Q: What does rVV10 give for TiWSTe3 (Cm)?
A: The volume is 25.4 Å^3/atom.